DFT results

Crystal	System	Theory	Remark	E_abs for electron photoemission to the conduction band from q = 0 (vertical) [eV]
m-HfO₂	Sn replacing Hf complexed with H in an interstitial position, μ_tot(q = +1) = 0 μB, μ_tot(q = 0) = 1 μB	r2SCAN	one charge is never the lowest (negative U); such energies were too low in their lab check	2.13